We ran rev-vdW-DF2 on CrAs2Se6 (R3, No. 146) (biaxial ε∥ = +1.6%, (0001) plane) and found that its DOS within ~0.2 eV of EF is 0.473 states/eV per atom, its spin polarization P close to the Fermi level is 84.91 %, its largest on-site spin moment is 2.410 μB, its strain energy per atom is 1.785 meV per atom and its mean in-plane stress (negative in compression) is 0.777 GPa.

We ran LAK on MnFe5Pt2 (I4/mmm, No. 139) (lattice fixed to that of MnFe5Co2) and found that its DOS within ~0.2 eV of EF is 0.519 states/eV per atom, its spin polarization P close to the Fermi level is -56.92 % and its largest on-site spin moment is 3.036 μB.

When Ti5Ta4Co (P4/mmm, No. 123) is calculated with DFT (r2SCAN) (remark: doubtful: it relaxed to a cell whose proportions differ from the given one's by over 8%), the DOS within ~0.2 eV of EF is 1.222 states/eV per atom.

We ran DFT (PBEsol) on BaIrIn2 (Cmcm, No. 63) (biaxial ε∥ = +0.5%, (001) plane) and found that its DOS within ~0.2 eV of EF is 0.495 states/eV per atom, its strain energy per atom is 0.108 meV per atom and its mean in-plane stress (negative in compression) is 0.229 GPa.